DFT results

With r2SCAN ΔSCF on HSE06 geometries, we obtain for an In atom (bonded to 4 O at 2.05 to 2.17 Å; 5.0 Å into the amorphous InGaZn4O7 from the interface) in a stack of amorphous Al2O3 on an amorphous InGaZn4O7 substrate (remark: atoms' shifts narrowly missed their lab check; one small model of the interface) a core-level In 3d binding-energy shift (relative to the mean line inside the amorphous InGaZn4O7) of 0.19 eV.
With rev-vdW-DF2, we obtain for the reaction TiCl3* → TiCl2* + Cl* on Si-terminated C54-TiSi2(111) precovered with 13.2 Si per nm² (1.36 nm² cell) (remark: this method missed its lab check on clean surfaces' barriers; the surface itself rearranges; an adsorbed state may be short-lived; the search may have missed a lower arrangement of the layer) a reverse activation barrier from the separately adsorbed products of 0.82 eV.
Calculations on AlCpCl2 adsorbed on Al-terminated θ-CuAl2(001) with detailed balance with unit sticking on RPBE//rev-vdW-DF2 (remark: the same calculation in rev-vdW-DF2 missed its lab check on binding energies) yield a log10 of the desorption rate constant in s⁻¹ (200 °C) of 8.9, a log10 of the desorption rate constant in s⁻¹ (300 °C) of 10.2 and a log10 of the desorption rate constant in s⁻¹ (400 °C) of 11.1.
With HISS, we obtain for S on Si's site next to interstitial H in diamond cubic Si (Fd-3m) (net spin 0 μB at charge +1 and 1 μB at charge 0) (remark: depends on the cell's size; such barriers missed their lab check, and real ones can be far lower) a Marcus capture barrier (electron capture at charge +1) of 0.00 eV.
Calculations on an O-vacancy defect near the SiO2/Si(001) interface, structure 2 (1.4 Å into the amorphous SiO2 from interface 1, total charge 0, reaction: Si-Si + H2O → Si-OH + H-Si) with HSE06 + transition-state theory with a kT/h prefactor (remark: one path at one site in one model; the reactants have a lower arrangement; not checked against measurements) yield a log10 of the zero-point-corrected forward rate per second (at 125 °C) of -1.8 and a log10 of the zero-point-corrected forward rate per second (at 400 °C) of 4.5.
With HSE06+rVV10 on r2SCAN+rVV10 geometries, we obtain for single Fe atom on free-standing monolayer 1H-WS2 with one S of the top layer substituted by O (remark: not checked against measurements; assumes that the spin changes freely) a barrier to pass through the sheet from where it lands (from above) of 3.62 eV and a barrier to pass through the sheet from where it lands (from below) of 3.33 eV.
With rev-vdW-DF2, we obtain for cyclo[CH(SiI)CHCHCHCH] adsorbed on Si-terminated NbSi2(10-12) a Si-C bond length within the adsorbate of 1.95 Å and a longest C-C bond length within the adsorbate of 1.55 Å.
Calculations on the reaction HfCp(NMe2)3 → Hf(C5H5)(NMe2)2* + NMe2* (HfCp(NMe2)3 = (cyclopentadienyl)tris(dimethylamido)hafnium) on a-MoO3 surface (4.1 OH nm⁻²) representing the native oxide of molybdenum (1.46 nm² surface unit cell, gas-phase pressure of 10 Pa) with transition-state theory on HSE06-D3(BJ)//r2SCAN+rVV10 (remark: r2SCAN+rVV10 missed its lab check on sticking probabilities; a lower path may exist; an electron probably moves on adsorption; its electronic state is in doubt; one patch of a glass that a learned potential made; the path was followed in a higher electronic state; the product can fall back, so it assumes a further step that takes 1 s; with estimated vibrations) yield a log10 of the net rate per site in s⁻¹, ignoring competing reactions (150 °C) of -0.4, a log10 of the net rate per site in s⁻¹, ignoring competing reactions (250 °C) of -2.1, a log10 of the net rate per site in s⁻¹, ignoring competing reactions (350 °C) of -4.5 and a log10 of the net rate per site in s⁻¹, ignoring competing reactions (450 °C) of -6.2.
With RPBE ΔSCF on r2SCAN+rVV10 geometries, we obtain for a C atom (bonded to H, N and 2 C; C-N 1.45 Å, C-C 1.52 to 1.53 Å) of gaseous N,N'-diisopropylacetamidine (HiPr-amd) (isolated gas-phase molecule) a core-level C 1s binding energy (from the vacuum level, calibrated to one measured line) of 290.70 eV and a core-level C 1s binding-energy shift (relative to C bonded to 4 H in gaseous CH4) of -0.14 eV.
Calculations on the gas-phase dissociative electron attachment e⁻ + YH(OMe)2 → YH(OMe)⁻ + OCH3 with ωB97M-V//ωB97X-D3(BJ) (remark: not checked against measurements) yield a thermochemical threshold energy at 0 K of 4.18 eV.
Calculations on the third transition state of the Si-O cleavage reaction in the aqueous etching of SiO2 by H3PO4 (modeled with the Si(OSiH3)3-OSiH3 cluster) (3 further explicit waters, etchant at 1 mol/L, associative path; at this point: Si-O breaks) with B3LYP-D4/C-PCM yield a Si-O distance (bond to the leaving group) of 2.227 Å and a magnitude of the imaginary frequency of 97 cm-1.
Calculations on gaseous FeBr2(CO)⁺ (sextet, cation of: dibromo(carbonyl)iron) with B2GP-PLYP-D3(BJ)//ωB97X-D3(BJ) (remark: the quartet is spin-contaminated, so the true gap may differ much) yield an electronic energy of the quartet relative to the sextet of 0.54 eV.
Calculations on gaseous TaO(OH)⁻ (doublet, anion of: hydroxooxotantalum) with ωB97X-D3(BJ) yield a Hirshfeld charge on the Ta atom of -0.19 e, a Hirshfeld charge on the lone O on the central Ta of -0.53 e, a Hirshfeld charge on the hydroxo ligand of -0.28 e, a Hirshfeld spin population on the Ta atom of 0.99, a Hirshfeld spin population on the lone O on the central Ta of -0.01 and a Hirshfeld spin population on the hydroxo ligand of 0.01.
Calculations on the reaction Si-N + HF → Si-F + H-N of one molecule with one Si-N bond in hydrogenated a-SiCN containing 21 atom % H (Si46N32C26H28 supercell) (at one 1.79 Å bond picked for a low product, with the attacked Si bonded to 1 H and 3 N, and the leaving N to 3 Si at angles of 89° and 120° to the bond, with the molecule beside it, before it reacts) with r2SCAN+rVV10 (remark: the glass is a bond-switching model) yield a Bader charge of the attacked Si of 2.97 e, a Bader charge of the leaving N of -2.31 e, a Bader charge of the molecule's F of -0.81 e and a Bader charge of the transferred H of 0.73 e.
Calculations on a Ga atom (bonded to 4 O; 3.99 Å from the defect) at an O vacancy holding two H (charge 0; as two H on metals; the missing O was bonded to 2 Ga and 1 Zn; nearest metals Ga at 1.7 Å, Zn at 1.9 Å, Ga at 2.9 Å, Zn at 3.4 Å and Zn at 3.6 Å) in amorphous Ga-Zn oxide (Ga:Zn = 1:5) with DFT (r2SCAN) (remark: not checked against measurements; a learned potential made the glass; includes a lasting rearrangement of the glass; with the core hole its sign may differ) yield an initial-state Ga 1s binding-energy shift (relative to its element's mean in the defect-free film) of -0.05 eV and an initial-state Ga 1s binding-energy shift (relative to the same atom without the defect) of -0.28 eV.
With harmonic transition-state theory on optB88-vdW//rev-vdW-DF2, we obtain for the reaction PtO2* → PtO* + O* on Pt(111) (remark: the same calculation in rev-vdW-DF2 missed its lab check on barriers) a log10 of the forward rate constant in s⁻¹ (200 °C) of 1.5, a log10 of the forward rate constant in s⁻¹ (300 °C) of 3.5, a log10 of the forward rate constant in s⁻¹ (400 °C) of 5.0, a log10 of the backward rate constant in s⁻¹ (300 °C, per site at unit coverages) of 4.5 and a log10 of the reaction probability per collision from the gas (300 °C) of 0.0.